Computed values

## one Re atom on free-standing monolayer 1H-MoS2 with three empty S columns about one ring, where it lands
r²SCAN+rVV10 results
remark: this method missed its lab check
distance from the sheet's mid-plane: 1.28 Å

## one S atom on suspended monolayer graphene with a mono-F-terminated V6 vacancy (6 terminated rim atoms), at the transition state for passing through
r²SCAN+rVV10 results
distance from the midplane of the sheet: 1.63 Å
S Bader charge: -0.01 e
atomic magnetic moment of S, integrated over the PAW sphere: 0.00 μ_B
nearest-neighbour S(guest)–C(sheet) separation: 1.75 Å
maximum atomic displacement in the sheet: 1.96 Å
deformation energy E$_{def}$ of the sheet: 3.94 eV

## single S atom interacting with a perfect free-standing monolayer of 1H-WSe$_2$, at the transition state for passing through
r²SCAN+rVV10 results
remark: bonds of the sheet break open; the guest pulls one of the sheet's atoms from its place
distance from the midplane of the sheet: 0.01 Å
S Bader charge: -0.69 e
atomic magnetic moment of S, integrated over the PAW sphere: 0.00 μ_B
nearest-neighbour S(guest)–W(sheet) separation: 2.26 Å
nearest-neighbour S(guest)–Se(sheet) separation: 2.38 Å
maximum atomic displacement in the sheet: 0.81 Å

## lone Re atom on a substrate-free pristine 1T-ZrS$_2$ single layer, at its deepest site
r²SCAN+rVV10 results
distance from the sheet's mid-plane: 0.99 Å
Bader charge on the Re atom: 0.46 e
local magnetic moment on the Re atom from Hirshfeld partitioning: 0.44 μ_B
total magnetization: 1 μ_B
minimum Re–S distance: 2.33 Å
minimum Re–Zr distance: 2.56 Å

## one He atom on free-standing graphene with a divacancy whose 4 rim atoms each carry one H, in its physisorption well
r²SCAN+rVV10 results
distance from the midplane of the sheet: 2.58 Å
lateral distance from the defect center: 1.65 Å
He Bader charge: 0.00 e
nearest-neighbour He(guest)–H(sheet) separation: 2.83 Å
nearest-neighbour He(guest)–C(sheet) separation: 3.30 Å
maximum atomic displacement in the sheet: 0.00 Å

## single Cd atom on freestanding 1H-MoSe$_2$ monolayer with an Se divacancy formed by removing the top and bottom Se atoms of one column, where it lands
r²SCAN+rVV10 results
remark: this method missed its lab check
distance from the sheet's mid-plane: 2.57 Å

## Hf single atom + V_S(top) + V_S(bottom), nearest pair, in free-standing 1T-TiS$_2$ monolayer, at its deepest site
r²SCAN+rVV10 results
remark: at its deepest site the atom has taken the place of one Ti, which it pushed off; a lower state that displaces an atom of the sheet isn't counted
distance from the sheet's mid-plane: 0.25 Å
Bader charge on the Hf atom: 2.02 e
local magnetic moment on the Hf atom from Hirshfeld partitioning: 0.03 μ_B
total magnetization: 2 μ_B
minimum Hf–S distance: 2.38 Å
minimum Hf–Ti distance: 3.09 Å

## one B atom on free-standing monolayer h-BN with a four-atom hole (one N and its three neighbours) whose 6 rim atoms are replaced by O, at the transition state for passing through
r²SCAN+rVV10 results
remark: the top is that of leaving the landing site, not of the opening itself; changing places with one of the sheet's atoms may be far easier
distance from the midplane of the sheet: 0.96 Å
B Bader charge: -0.01 e
atomic magnetic moment of B, integrated over the PAW sphere: 0.40 μ_B
nearest-neighbour B(guest)–O(sheet) separation: 2.55 Å
shortest distance from the guest B to the sheet's B: 2.98 Å
maximum atomic displacement in the sheet: 0.04 Å

## lone scandium adatom on suspended monolayer 1H-WSe$_2$ with one W vacancy and its entire first Se coordination shell of six atoms also vacant, at its deepest site
r²SCAN+rVV10 results
distance from the sheet's mid-plane: 0.00 Å
Bader charge on the Sc atom: 1.57 e
local magnetic moment on the Sc atom from Hirshfeld partitioning: 0.07 μ_B
total magnetization: 1 μ_B
minimum Sc–W distance: 3.01 Å

## one Br atom on free-standing graphene with a divacancy whose 4 rim atoms each carry one H, at the transition state for passing through
r²SCAN+rVV10 results
distance from the midplane of the sheet: 0.00 Å
Br Bader charge: 0.17 e
atomic magnetic moment of Br, integrated over the PAW sphere: 0.00 μ_B
nearest-neighbour Br(guest)–C(sheet) separation: 2.20 Å
maximum atomic displacement in the sheet: 1.11 Å
deformation energy E$_{def}$ of the sheet: 4.66 eV

## one H atom on free-standing graphene with a trivacancy, where it lands
r²SCAN+rVV10 results
distance from the midplane of the sheet: 0.01 Å
H Bader charge: 0.04 e
atomic magnetic moment of H, integrated over the PAW sphere: 0.00 μ_B
nearest-neighbour H(guest)–C(sheet) separation: 1.08 Å
maximum atomic displacement in the sheet: 0.06 Å
total spin moment M$_s$: 0.00 μ_B